## Pb8Se3S3Te2 (space group F222, #22)
HSE06 results
mean atomic volume: 29.7 Å^3/atom

## Ag2Cr2SiS6 (space group C2/m, #12)
r2SCAN results
remark: not the ground state
mean atomic volume: 20.2 Å^3/atom